Sr2Ca2Sb2S [I4/mmm]; DFT (PBEsol); min. optical phonon freq. at Γ (imag. as negative): 46.98 1/cm
Na2CaSiSe4 [I-42m]; MACE-MPA-0 (machine-learned potential); min. optical phonon freq. at Γ (imag. as negative): 53.74 1/cm
SrGa4 [I4/mmm]; DFT (PBEsol); min. optical phonon freq. at Γ (imag. as negative): 44.27 1/cm
Sn3Ge2Si3 [P3m1]; DFT (r2SCAN); min. optical phonon freq. at Γ (imag. as negative): 36.50 1/cm
InGa5As6 [P31m], +3% strain along the [11-20] axis, no transverse cell relaxation; DFT (PBEsol); min. optical phonon freq. at Γ (imag. as negative): 50.91 1/cm
In6AlP5As2 [R3m]; PET-OMat-S (machine-learned potential); min. optical phonon freq. at Γ (imag. as negative): 28.87 1/cm; direction-averaged lattice contribution to the thermal conductivity at 300 K: 23.79 W m-1 K-1; lattice thermal conductivity perpendicular to the c axis at 300 K: 26.30 W m-1 K-1; lattice thermal conductivity κL along c at 300 K: 18.76 W m-1 K-1; average lattice thermal conductivity of the isotopically pure crystal at 300 K: 23.86 W m-1 K-1
Mg2TiO4 [P-3m1]; DFT (PBEsol); min. optical phonon freq. at Γ (imag. as negative): 90.00 1/cm; ε∞ (isotropic average): 3.513; directionally averaged long-wavelength refractive index: 1.874; optical anisotropy Δn (ne − no): 0.068 [experiment: Mg2TiO4 (cubic, Fd-3m): refractive index 1.959 (at 589 nm)]
VPt [P4/mmm], [001] axis strained uniaxially by -1%; PBEsol+D3(BJ)-ATM; min. optical phonon freq. at Γ (imag. as negative): 189.5 1/cm